{"formula": "scandium iridium boride ScIr3B2", "sg": "P6/mmm, no. 191", "xc": "GGA-PBE", "formation enthalpy [eV/atom]": -0.6}
{"formula": "cesium platinum oxide CsPtO2", "sg": "C2/m, no. 12", "xc": "r²SCAN", "D_calc [g/cm^3]": 6.02, "cohesive energy of the solid [eV/atom]": 4.07}